[DFT (r2SCAN)] Sr3LaCr2Mo2O12 (space group Pm): volume = 12.0 Å³/atom
[DFT (r2SCAN)] Ti2Fe3Ir (space group P63/mmc): volume = 13.9 Å³/atom
[r2SCAN+U] Ca8La8NiCo7Nb8O48 (space group P1): volume = 12.4 Å³/atom
[DFT (r2SCAN)] LaPr3Co8Sb8 (space group P4/mmm): volume = 20.3 Å³/atom